Q: What does GW (G0W0 from LDA) give for rhombohedral BaTiO3 (applied [0001]–[11-20] shear of +1.5%)?
A: The calculated smallest direct gap is 4.758 eV.
As measured, unstrained BaTiO3 (P4mm) has a smallest direct gap of 3.05 eV (298 K, optical absorption).

Q: What does PBE+D3(BJ) give for a free-standing 2D crystal of I2 Pb1 (under an in-plane biaxial strain of +1%)?
A: The calculated band gap is 2.57 eV.

Task: estimate the PBE result for Ni2CuAl [P3m1] (remark: doubtful: the result may have an error that comes from the set-up or the analysis).
Answer: mean distance from the Al site to its first shell of neighbours 2.606 Å

Q: What does LDA give for CdI2-type PtSe2 (at 2 gigapascals)?
A: The density of states within about 0.2 eV of the Fermi level is 0.250 states/eV per atom.

Q: What does PBEsol give for ordered In0.25Ga0.75As0.5Sb0.5 [#6] (-3% biaxial strain in (001), no Poisson relaxation)?
A: The mean distance to the nearest neighbour is 2.476 Å, the shortest distance from Sb to its first shell of neighbours is 2.569 Å and the longest distance from Sb to its first shell of neighbours is 2.741 Å.

Q: What does r2SCAN give for AuCu3-type YSn3 [Pm-3m]?
A: The lowest optical phonon at the zone centre (negative if imaginary) is 62.68 cm⁻¹.

Q: What does HSE06 give for ordered Sn0.25Si0.75O2 [#44] (remark: doubtful: it includes the strain energy of another functional's geometry)?
A: The energy relative to the Cmmm order is 4.838 meV/atom.

Task: estimate the PET-OMat-S (machine-learned potential) result for ordered In0.5Ga0.5As0.5Sb0.5 [#160] (at 4 gigapascals).
Answer: volume 27.7 Å³/atom

Q: What does r2SCAN give for S4 Sc1 Si4 V2 Y1 [#107] (+0.8% equibiaxial strain in (001))?
A: The calculated band gap is 0.00 eV.

Task: estimate the PBE result for Ca1 O6 Pb1 Ru2 [#121].
Answer: density of states within about 0.2 eV of the Fermi level 0.733 states/eV per atom, spin polarisation near the Fermi level -20.17 % and largest spin moment on one atom 0.162 μB

Task: estimate the PBE result for Mn1 Ni4 Pd2 Pt1 [#47].
Answer: net magnetic moment 0.87 μB/atom

Q: What does MACE-MPA-0 (machine-learned potential) give for Co3 Fe1 Ni3 Pt1 [#115]?
A: The lowest optical phonon at the zone centre (negative if imaginary) is 117.5 cm⁻¹.

Task: estimate the PBEsol result for K2 S6 Sb2 Ti1 [#147].
Answer: lowest optical phonon at the zone centre (negative if imaginary) 67.05 cm⁻¹

Q: What does PBE give for Co1 Fe2 In16 Y4 [#123]?
A: The lattice constant a is 6.588 Å and the lattice constant c is 12.31 Å.

Q: What does PBEsol0 give for Al1 O4 Ta1 [#36] ([001] axis strained uniaxially by -1.5%)?
A: The calculated band gap is 5.46 eV.

Task: estimate the r2SCAN result for ordered In1.5Al0.5BN3 [#8].
Answer: mean distance from the In site to its 4 nearest neighbours 2.137 Å